Within r²SCAN, alpha-MoB is found to have a ⟨v_F²⟩^(1/2) of 0.63 ×10⁶ m/s, a logarithmic average phonon frequency ω_log of 32 meV, a ħω̄_2 of 41 meV, an electron-phonon coupling constant λ times mean square phonon energy of 670 meV², a phonon energy ħω where cumulative λ(ω) reaches λ/2 of 28 meV and a maximum phonon energy of 88 meV.
Within r²SCAN, shandite-type Pd₃Tl₂S₂ is found to have a ⟨v_F²⟩^(1/2) of 0.37 ×10⁶ m/s, a logarithmic average phonon frequency ω_log of 8.5 meV, a ħω̄_2 of 15 meV, an electron-phonon coupling constant λ times mean square phonon energy of 96 meV², a phonon energy ħω where cumulative λ(ω) reaches λ/2 of 8.1 meV and a maximum phonon energy of 43 meV.
Within r²SCAN, Ca2 Pd1 Zn2 [Immm, orthorhombic] is found to have a ⟨v_F²⟩^(1/2) of 0.56 ×10⁶ m/s, a logarithmic average phonon frequency ω_log of 11 meV, a ħω̄_2 of 15 meV, an electron-phonon coupling constant λ times mean square phonon energy of 91 meV², a phonon energy ħω where cumulative λ(ω) reaches λ/2 of 12 meV and a maximum phonon energy of 28 meV.
C5 N3 Zr8 [R3̄m, rhombohedral] was studied in r²SCAN, where its ⟨v_F²⟩^(1/2) equals 0.86 ×10⁶ m/s, its logarithmic average phonon frequency ω_log equals 40 meV, its ħω̄_2 equals 49 meV, its electron-phonon coupling constant λ times mean square phonon energy equals 990 meV², its phonon energy ħω where cumulative λ(ω) reaches λ/2 equals 52 meV and its maximum phonon energy equals 82 meV.
Te2 Y1 [P4/nmm, tetragonal] was studied in PBEsol + SOC, where its ⟨v_F²⟩^(1/2) equals 1.12 ×10⁶ m/s, its logarithmic average phonon frequency ω_log equals 9.2 meV, its ħω̄_2 equals 11 meV, its electron-phonon coupling constant λ times mean square phonon energy equals 53 meV², its phonon energy ħω where cumulative λ(ω) reaches λ/2 equals 9.5 meV and its maximum phonon energy equals 22 meV.
Within r²SCAN, MAX-phase Nb₂GaC is found to have a ⟨v_F²⟩^(1/2) of 0.51 ×10⁶ m/s, a logarithmic average phonon frequency ω_log of 23 meV, a ħω̄_2 of 33 meV, an electron-phonon coupling constant λ times mean square phonon energy of 480 meV², a phonon energy ħω where cumulative λ(ω) reaches λ/2 of 22 meV and a maximum phonon energy of 78 meV.
Hg1 La1 Pd1 [P6̄2m, hexagonal] was studied in r²SCAN, where its ⟨v_F²⟩^(1/2) equals 0.39 ×10⁶ m/s, its logarithmic average phonon frequency ω_log equals 8.7 meV, its ħω̄_2 equals 10 meV, its electron-phonon coupling constant λ times mean square phonon energy equals 54 meV², its phonon energy ħω where cumulative λ(ω) reaches λ/2 equals 9.5 meV and its maximum phonon energy equals 17 meV.
Within r²SCAN, B2 C1 Rh2 Y1 [I4/mmm, tetragonal] is found to have a ⟨v_F²⟩^(1/2) of 0.55 ×10⁶ m/s, a logarithmic average phonon frequency ω_log of 23 meV, a ħω̄_2 of 41 meV, an electron-phonon coupling constant λ times mean square phonon energy of 650 meV², a phonon energy ħω where cumulative λ(ω) reaches λ/2 of 22 meV and a maximum phonon energy of 160 meV.
CdI2-type TiTe₂ was studied in r²SCAN, where its ⟨v_F²⟩^(1/2) equals 0.40 ×10⁶ m/s, its N(E_F) for both spins equals 0.39 per eV per atom, its Eliashberg coupling constant λ equals 0.29, its λ_tr equals 0.46, its energy below which phonons contribute 50% of the transport coupling constant λ_tr equals 15 meV and its median phonon energy weighted by contribution to the resistivity at 77 K equals 14 meV.
Within r²SCAN, PrCuIn [P-62m] is found to have a ⟨v_F²⟩^(1/2) of 0.34 ×10⁶ m/s, a logarithmic average phonon frequency ω_log of 10 meV, a ħω̄_2 of 12 meV, an electron-phonon coupling constant λ times mean square phonon energy of 57 meV², a phonon energy ħω where cumulative λ(ω) reaches λ/2 of 10 meV and a maximum phonon energy of 22 meV.
YRu2P2 [I4/mmm] was studied in r²SCAN, where its ⟨v_F²⟩^(1/2) equals 0.54 ×10⁶ m/s, its logarithmic average phonon frequency ω_log equals 23 meV, its ħω̄_2 equals 28 meV, its electron-phonon coupling constant λ times mean square phonon energy equals 320 meV², its phonon energy ħω where cumulative λ(ω) reaches λ/2 equals 19 meV and its maximum phonon energy equals 59 meV.
Within r²SCAN, Ge3 Ni1 Tb1 [Cmmm, orthorhombic] is found to have a ⟨v_F²⟩^(1/2) of 0.70 ×10⁶ m/s, a logarithmic average phonon frequency ω_log of 13 meV, a ħω̄_2 of 15 meV, an electron-phonon coupling constant λ times mean square phonon energy of 100 meV², a phonon energy ħω where cumulative λ(ω) reaches λ/2 of 12 meV and a maximum phonon energy of 38 meV.
Within PBEsol + SOC, SnP3 [R-3m] is found to have a ⟨v_F²⟩^(1/2) of 0.60 ×10⁶ m/s, a logarithmic average phonon frequency ω_log of 18 meV, a ħω̄_2 of 25 meV, an electron-phonon coupling constant λ times mean square phonon energy of 280 meV², a phonon energy ħω where cumulative λ(ω) reaches λ/2 of 17 meV and a maximum phonon energy of 50 meV.
Al6 Au1 La2 Pt1 [P4mm, tetragonal] was studied in PBEsol + SOC, where its ⟨v_F²⟩^(1/2) equals 0.49 ×10⁶ m/s, its logarithmic average phonon frequency ω_log equals 15 meV, its ħω̄_2 equals 22 meV, its electron-phonon coupling constant λ times mean square phonon energy equals 170 meV², its phonon energy ħω where cumulative λ(ω) reaches λ/2 equals 13 meV and its maximum phonon energy equals 44 meV.
Au2 Y3 [P4/mbm, tetragonal] was studied in PBEsol + SOC, where its ⟨v_F²⟩^(1/2) equals 0.17 ×10⁶ m/s, its logarithmic average phonon frequency ω_log equals 8.1 meV, its ħω̄_2 equals 11 meV, its electron-phonon coupling constant λ times mean square phonon energy equals 51 meV², its phonon energy ħω where cumulative λ(ω) reaches λ/2 equals 8.9 meV and its maximum phonon energy equals 20 meV.
Within r²SCAN, Au1 Ca1 Sn1 [Imm2, orthorhombic] is found to have a ⟨v_F²⟩^(1/2) of 0.55 ×10⁶ m/s, a logarithmic average phonon frequency ω_log of 9.9 meV, a ħω̄_2 of 13 meV, an electron-phonon coupling constant λ times mean square phonon energy of 69 meV², a phonon energy ħω where cumulative λ(ω) reaches λ/2 of 10 meV and a maximum phonon energy of 26 meV.
Within r²SCAN, Nb3AlC2 [P63/mmc] is found to have a ⟨v_F²⟩^(1/2) of 0.33 ×10⁶ m/s, a logarithmic average phonon frequency ω_log of 33 meV, a ħω̄_2 of 48 meV, an electron-phonon coupling constant λ times mean square phonon energy of 910 meV², a phonon energy ħω where cumulative λ(ω) reaches λ/2 of 27 meV and a maximum phonon energy of 82 meV.
Ca1 Pt1 Si3 [I4mm, tetragonal] was studied in PBEsol + SOC, where its ⟨v_F²⟩^(1/2) equals 0.69 ×10⁶ m/s, its logarithmic average phonon frequency ω_log equals 20 meV, its ħω̄_2 equals 27 meV, its electron-phonon coupling constant λ times mean square phonon energy equals 320 meV², its phonon energy ħω where cumulative λ(ω) reaches λ/2 equals 20 meV and its maximum phonon energy equals 52 meV.
Within PBEsol + SOC, P3 Sn4 [R3̄m, rhombohedral] is found to have a ⟨v_F²⟩^(1/2) of 0.87 ×10⁶ m/s, a logarithmic average phonon frequency ω_log of 17 meV, a ħω̄_2 of 21 meV, an electron-phonon coupling constant λ times mean square phonon energy of 190 meV², a phonon energy ħω where cumulative λ(ω) reaches λ/2 of 22 meV and a maximum phonon energy of 31 meV.
Within PBEsol + SOC, Ta2Ge [I4/mcm] is found to have a ⟨v_F²⟩^(1/2) of 0.28 ×10⁶ m/s, a logarithmic average phonon frequency ω_log of 13 meV, a ħω̄_2 of 15 meV, an electron-phonon coupling constant λ times mean square phonon energy of 110 meV², a phonon energy ħω where cumulative λ(ω) reaches λ/2 of 13 meV and a maximum phonon energy of 38 meV.
Cu1 Sb3 Zr2 [P4̄m2, tetragonal] was studied in PBEsol + SOC, where its ⟨v_F²⟩^(1/2) equals 0.40 ×10⁶ m/s, its logarithmic average phonon frequency ω_log equals 13 meV, its ħω̄_2 equals 15 meV, its electron-phonon coupling constant λ times mean square phonon energy equals 98 meV², its phonon energy ħω where cumulative λ(ω) reaches λ/2 equals 12 meV and its maximum phonon energy equals 26 meV.
Within r²SCAN, Pd3 Te4 [Fd3̄m, cubic] is found to have a ⟨v_F²⟩^(1/2) of 0.46 ×10⁶ m/s, a logarithmic average phonon frequency ω_log of 10 meV, a ħω̄_2 of 13 meV, an electron-phonon coupling constant λ times mean square phonon energy of 80 meV², a phonon energy ħω where cumulative λ(ω) reaches λ/2 of 11 meV and a maximum phonon energy of 24 meV.
Within r²SCAN, Ca3 Ni4 Si4 [I4̄3m, cubic] is found to have a ⟨v_F²⟩^(1/2) of 0.32 ×10⁶ m/s, a logarithmic average phonon frequency ω_log of 22 meV, a ħω̄_2 of 26 meV, an electron-phonon coupling constant λ times mean square phonon energy of 260 meV², a phonon energy ħω where cumulative λ(ω) reaches λ/2 of 22 meV and a maximum phonon energy of 51 meV.
In6 Sc1 Y1 [P4/mmm, tetragonal] was studied in r²SCAN, where its ⟨v_F²⟩^(1/2) equals 0.81 ×10⁶ m/s, its logarithmic average phonon frequency ω_log equals 12 meV, its ħω̄_2 equals 14 meV, its electron-phonon coupling constant λ times mean square phonon energy equals 100 meV², its phonon energy ħω where cumulative λ(ω) reaches λ/2 equals 12 meV and its maximum phonon energy equals 23 meV.